PBEsol gives In<sub>2</sub>Sc<sub>5</sub>N<sub>7</sub> [I-4m2] a calculated minimum vertical band gap of 1.743 eV.